DFT results

Crystal, Symmetry, Case, Theory, Remark, Result, lab value
monoclinic Ga2O3, -, "silver replacing gallium (Ag_{Ga}), 6-fold O-coordinated Ga site, mean distance 2.00 Å, total magnetic moment 0 μB for q = +2 and 1 μB for q = +1", HISS, this method missed its lab check, (1+/2+) double donor level above the valence band 0.65 eV; (1+/2+) double donor level below the conduction band 4.74 eV, -
W_Se–V_Se complex with the vacancy across the layer in free-standing monolayer 2H-WSe2, -, -, DFT-HSE06, such values missed their lab check, (1−/0) acceptor level above the valence band 1.64 eV; (1−/0) acceptor level below the conduction band 0.44 eV; (0/-1) charge transition level relative to the vacuum level -3.84 eV, -
zircon-type HfSiO4, -, "oxygen divacancy (V_{O}–V_{O}), lowest-energy structure taken separately for each charge", DFT-HSE06, not checked against measurements, (1+/2+) double donor level above the valence band 3.40 eV; pressure coefficient of the energy separation from the VBM up to the (+2/+1) level -19 meV/GPa; rate of change with pressure of E_C − E_T for the (+2/+1) level 44 meV/GPa, -
BN, F-43m, interstitial Ta, DFT-HSE06, "a lower state may be missing; not converged with the cell's size; spin-orbit coupling matters here, and is left out; less sure for a partly filled d or f shell; the host's gap may be too narrow; the guest may have taken a host atom's site; this method missed its lab check", (1+/3+) transition level above the valence band 1.81 eV; (1+/3+) transition level below the conduction band 3.98 eV; (1−/1+) transition level above the valence band 4.12 eV; (1−/1+) transition level below the conduction band 1.67 eV, -
GaN, -, "silicon replacing nitrogen (Si_{N}), total spin moment of 2 μB in the +1 charge state and 1 μB in the 0 charge state", DFT-HSE06, one charge is never the lowest (negative U); the same atoms are lower as another defect, (0/1+) donor level above the valence band 1.21 eV; (0/1+) donor level below the conduction band 2.01 eV, "GaN (P63mc): defect level below the conduction band 0.59 eV (for Si, deep Si-associated trap, not the shallow donor), defect level below the conduction band 28.8 meV (for Si, donor, tentative impurity identification, optical measurements)"
3C-SiC, -, iron replacing silicon (Fe_{Si}), DD-RSH-CAM, less sure for a partly filled d or f shell; a charge may not be stable; this method missed its lab check, (1+/2+) double donor level above the valence band 0.02 eV; (1+/2+) double donor level below the conduction band 2.43 eV, -
Zr substitutional at the Se site of freestanding single-layer 1T-ZrSe2, -, -, dielectric-dependent range-separated hybrid r2SCAN, "a shallow level, mostly set by the cell's size; depends on the cell's size; the same atoms are lower as another defect; such values missed their lab check", (0/1+) donor level above the valence band 1.33 eV; (0/1+) donor level below the conduction band 0.49 eV; (+1/0) charge transition level relative to the vacuum level -5.16 eV, -
C-type Y2O3, -, "magnesium replacing yttrium (Mg_{Y}), 24d Wyckoff site with 6 oxygen neighbors, average site–O distance 2.28 Å", DD-RSH-CAM, the host's gap may be too wide; this method missed its lab check, (2+/3+) triple donor level above the valence band 1.38 eV; (2+/3+) triple donor level below the conduction band 5.70 eV; (1+/2+) double donor level above the valence band 1.91 eV; (1+/2+) double donor level below the conduction band 5.17 eV, -
zinc-blende GaAs, F-43m, interstitial Ag, DD-RSH-CAM + a hydrogenic model with r2SCAN's band mass, "a lower state may be missing; spin-orbit coupling matters here, and is left out; less sure for a partly filled d or f shell; this method missed its lab check", (0/1+) donor level above the valence band 1.57 eV; (0/1+) donor level below the conduction band 0.00 eV, -
β-Si3N4, P63/m, "Cd on Si's site, in its lowest form at each charge", DFT-HSE06, the spin is unsure; not checked against measurements, (1−/0) acceptor level above the valence band 0.71 eV; pressure coefficient of the energy separation from the VBM up to the (0/-1) level 0 meV/GPa; rate of change with pressure of E_C − E_T for the (0/-1) level 14 meV/GPa, -
InGaZnO4, P2/m, "P on O's site, with its cations ordered, on the O site with 2 Ga + 2 Zn neighbours at a mean 2.03 Å, net spin 1 μB at charge 0 and 0 μB at charge -1, in a metastable form at charge -1", DFT-r2SCAN, one charge is never the lowest (negative U); this method missed its lab check, (1−/0) acceptor level above the valence band 1.67 eV; (1−/0) acceptor level below the conduction band 0.12 eV, -
C, Fd-3m, "Al on C's site next to As on C's site, in its lowest form at each charge", DFT-r2SCAN, the pair may not be bound, (0/1+) donor level above the valence band 0.72 eV; pressure coefficient of the energy separation from the VBM up to the (+1/0) level 9 meV/GPa; rate of change with pressure of E_C − E_T for the (+1/0) level -4 meV/GPa, -
adatom of Mo on free-standing monolayer MoS2 (2H) under 2% biaxial compression, -, -, dielectric-dependent range-separated hybrid r2SCAN, the same atoms are lower as another defect; such values missed their lab check, (0/1+) donor level above the valence band 1.61 eV; (0/1+) donor level below the conduction band 1.40 eV; (+1/0) charge transition level relative to the vacuum level -4.96 eV; (1−/0) acceptor level above the valence band 2.67 eV; (1−/0) acceptor level below the conduction band 0.35 eV; (0/-1) charge transition level relative to the vacuum level -3.91 eV, -
LiNbO3-type LiTaO3, -, phosphorus replacing oxygen (P_{O}), r2SCAN with HSE06 band edges, an unsure finite-size correction; the host's gap is unsure; this method missed its lab check, (5+/7+) transition level above the valence band 2.71 eV; (5+/7+) transition level below the conduction band 2.73 eV, -
monoclinic HfO2, P21/c, "Re on Hf's site, net spin 1 μB at charge +2 and 2 μB at charge +1", DD-r2SCAN, -, (1+/2+) double donor level above the valence band 2.11 eV; (1+/2+) double donor level below the conduction band 4.47 eV, -
P_S–V_S complex with both defects in the same S plane of free-standing monolayer 2H-WS2, -, -, r2SCAN+rVV10+SOC, such values missed their lab check, (1−/0) acceptor level above the valence band 0.46 eV; (1−/0) acceptor level below the conduction band 1.25 eV; (0/-1) charge transition level relative to the vacuum level -5.26 eV, -
theta-Al2O3, C2/m, "Mg on Al's site next to interstitial H, in its lowest form at each charge", DD-r2SCAN, not checked against measurements, (0/1+) donor level above the valence band 1.31 eV; pressure coefficient of the energy separation from the VBM up to the (+1/0) level -9 meV/GPa; rate of change with pressure of E_C − E_T for the (+1/0) level 55 meV/GPa, -
wurtzite BeO, "P63mc, No. 186", sulfur replacing oxygen (S_{O}), G0W0 from r2SCAN + r2SCAN relaxation energies, an unsure finite-size correction; the carriers may be the host's own; a charge may not be stable; the host's gap may be too narrow; not converged with the cell's size; not checked against measurements, (3+/4+) transition level above the valence band 1.34 eV; (2+/3+) triple donor level above the valence band 0.92 eV, -
CaF2, "Fm-3m, No. 225", ruthenium interstitial (Ru_{i}), DD-RSH-CAM, a lower state may be missing; less sure for a partly filled d or f shell; a charge may not be stable; the host's gap may be too wide; this method missed its lab check, (1−/0) acceptor level above the valence band 11.45 eV; (1−/0) acceptor level below the conduction band 1.89 eV; (2−/1−) double acceptor level above the valence band 11.59 eV; (2−/1−) double acceptor level below the conduction band 1.75 eV, -
alpha-As2Se3, -, "oxygen replacing selenium (O_{Se}), 4e Wyckoff site, 2 As neighbours, mean distance 2.41 Å", r2SCAN+rVV10 with HSE06 band edges, not converged with the cell's size; a lower state may be missing; a charge may not be stable; the carriers may be the host's own, (2−/0) transition level above the valence band 1.95 eV; (2−/0) transition level below the conduction band 0.04 eV, -
macedonite (PbTiO3), -, magnesium replacing titanium (Mg_{Ti}), r2SCAN with HSE06 band edges + a polaron self-interaction correction, the host's gap is unsure, (2−/1−) double acceptor level above the valence band 0.29 eV; (2−/1−) double acceptor level below the conduction band 2.77 eV, -
α-quartz SiO2, "P3221, No. 154", "zinc replacing silicon (Zn_{Si}), total spin moment of 1 μB in the -1 charge state and 0 μB in the -2 charge state", HISS, this method missed its lab check, (2−/1−) double acceptor level above the valence band 3.85 eV; (2−/1−) double acceptor level below the conduction band 5.12 eV, -
diamond-cubic Ge, Fd-3m, "Co on Ge's site, in its lowest form at each charge", DD-r2SCAN, -, (1−/0) acceptor level above the valence band 0.14 eV; pressure coefficient of the energy separation from the VBM up to the (0/-1) level 8 meV/GPa; rate of change with pressure of E_C − E_T for the (0/-1) level 40 meV/GPa, "Ge (Fd-3m): defect level above the valence band 0.43 eV (for Co, acceptor, upper of two levels)"
ordered Hf0.5Zr0.5O2, "P-1, No. 2", "carbon replacing hafnium (C_{Hf}), ordered alloy", G0W0 from r2SCAN + r2SCAN relaxation energies, a charge may not be stable; the host's gap may be too narrow; the carriers probably lie mostly on the host's atoms; not converged with the cell's size; not checked against measurements, (1−/0) acceptor level above the valence band 4.77 eV, -
O adatom on free-standing monolayer BiOCl, -, -, dielectric-dependent range-separated hybrid r2SCAN, "the same atoms are lower as another defect; a charge between them is left out, and may be lower; such values missed their lab check", (0/2+) transition level above the valence band 1.55 eV; (0/2+) transition level below the conduction band 3.38 eV; (+2/0) charge transition level relative to the vacuum level -7.26 eV, -
ordered Ga0.125Al0.875N, "Cm, No. 8", "zinc interstitial (Zn_{i}), ordered alloy", r2SCAN with HSE06 band edges, a charge may not be stable; a lower state may be missing; the host's gap may be too narrow, (2−/0) transition level above the valence band 5.16 eV; (2−/0) transition level below the conduction band 0.07 eV, -
wurtzite ZnO, P63mc, "Mn on Zn's site, net spin 4 μB at charge +1 and 5 μB at charge 0", DFT-r2SCAN, this method missed its lab check, (0/1+) donor level above the valence band 0.57 eV; (0/1+) donor level below the conduction band 0.68 eV, -
Zr substitutional at the Hf site of freestanding single-layer 1T-HfS2, -, -, r2SCAN+rVV10+SOC, such values missed their lab check, (0/2+) transition level above the valence band -0.76 eV; (0/2+) transition level below the conduction band 2.33 eV; (+2/0) charge transition level relative to the vacuum level -7.40 eV, -
c-In2O3, -, "nickel replacing indium (Ni_{In}), lowest-energy structure taken separately for each charge", DFT-HSE06, not checked against measurements, (0/1+) donor level above the valence band 1.07 eV; pressure coefficient of the energy separation from the VBM up to the (+1/0) level 18 meV/GPa; rate of change with pressure of E_C − E_T for the (+1/0) level 19 meV/GPa, -
AlN, -, "boron replacing aluminum paired with a native nitrogen interstitial (B_{Al}–N_{i}), lowest-energy structure taken separately for each charge", DFT-r2SCAN, the spin is unsure; not checked against measurements, (0/1+) donor level above the valence band 1.12 eV; pressure coefficient of the energy separation from the VBM up to the (+1/0) level -7 meV/GPa; rate of change with pressure of E_C − E_T for the (+1/0) level 49 meV/GPa, -
YAG (Y3Al5O12), "Ia-3d, No. 230", magnesium interstitial (Mg_{i}), DD-RSH-CAM, a lower state may be missing; a less sure level; the host's gap may be too wide; this method missed its lab check, (1+/2+) double donor level above the valence band 6.88 eV; (1+/2+) double donor level below the conduction band 1.20 eV; (0/1+) donor level above the valence band 7.97 eV; (0/1+) donor level below the conduction band 0.12 eV, -
ZnTe, -, silicon interstitial (Si_{i}), DFT-HSE06, "a lower state may be missing; spin-orbit coupling matters here, and is left out; the guest may have taken a host atom's site; this method missed its lab check", (2−/0) transition level above the valence band 1.80 eV; (2−/0) transition level below the conduction band 0.52 eV, -